## IrZrBa in P4/nmm, tetragonal, neutral native zirconium interstitial, 24-atom simulation cell
GGA-PBEsol results
mean density of states in a window of roughly ±0.4 eV centred on EF: 0.870 states/eV per atom